Task: estimate the evGW0@r2SCAN result for S6 Se2 Sn3 Zr1 [C2/m, No. 12].
Answer: calculated band gap 1.3 eV